Calculated properties

At the PET-MAD-S 1.6+D3(BJ) (machine-learned potential) level, SNF in P-42_1c, no. 114 shows a lowest ω_opt(Γ) (< 0 if imaginary) of 53.19 1/cm.

According to HSE06, Pb3SnS4 in R-3m, no. 166 (constrained to the Pb3SnSe4 lattice) has a theoretical lowest direct band-gap energy E_dir of 0.935 eV.

At the r²SCAN level, Ni2Cu2Al in I4/mmm, no. 139 (-2% biaxial strain parallel to (001)) shows a volume per atom of 11.3 Å^3/atom.

At the HSE06 level, Ag2In in Cmcm (+1.5% biaxial strain in the (001) plane) shows a lowest ω_opt(Γ) (< 0 if imaginary) of 61.51 1/cm.

At the BEEF-vdW level, Ta6C5 in C2/m, no. 12 (-2% biaxial strain parallel to (001)) shows a volume per atom of 11.8 Å^3/atom.

At the SevenNet-l3i5+D3(BJ) (machine-learned potential) level, Hg2Br3I in Cm, no. 8 (0.5 GPa) shows a lowest ω_opt(Γ) (< 0 if imaginary) of 15.18 1/cm.

According to r²SCAN, Al2NP in Pmn21 (+3% biaxial strain in the (001) plane, other dimensions held) has an average distance from each atom to its closest neighbor of 2.052 Å, a minimum distance from Al to its nearest neighbors of 1.951 Å and a longest Al–X distance (X = first-shell neighbor) of 2.077 Å.

According to HSE06+D3(BJ), γ-SeO2 has a theoretical lowest direct band-gap energy E_dir of 5.496 eV.

According to GGA-PBEsol, InCu3O2 in R-3m, no. 166 has a heat of formation of -0.42 eV per atom.

At the DD-r2SCANH level, WSnO4 in Pnna (+1.5% biaxial strain in the (001) plane) shows a theoretical lowest direct band-gap energy E_dir of 2.868 eV. When unstrained WSnO4 (β, P213) is measured, the optical gap is 2.91 eV (powder, microcubes).

According to HSE06, elpasolite-type Cs2NaAlF6 (+2% biaxial strain parallel to (001)) has a calculated density of 4.319 g/cm^3, an average distance from each atom to its closest neighbor of 2.141 Å, a minimum distance from Al to its nearest neighbors of 1.837 Å, a longest Al–X distance (X = first-shell neighbor) of 1.839 Å and an out-of-plane strain ε⊥ for the (001) orientation of -2.528 %.

At the GGA-PBEsol level, SrCaSe6 in P-4 shows a lowest ω_opt(Γ) (< 0 if imaginary) of 48.54 1/cm.

According to HSE06, YScPdPt in Amm2, no. 38 has a mean density of states in a window of roughly ±0.2 eV centred on EF of 0.504 states/eV per atom and an avg. Fermi velocity vF of 5.212 10⁵ m/s.

According to HISS+SOC, MgGeP2 in I-42d (-2% biaxial strain in the (100) plane) has a lowest ω_opt(Γ) (< 0 if imaginary) of 118.9 1/cm.

According to HSE06, MgV2O6 in C2/m, no. 12 (-3.6% [100] uniaxial strain, lateral dimensions fixed) (remark: doubtful: a label or description may not fit the structure that was computed) has a theoretical lowest direct band-gap energy E_dir of 4.326 eV.

According to GGA-PBEsol, Ag2ZnHfTe4 in I-42m, no. 121 has a volume per atom of 30.9 Å^3/atom.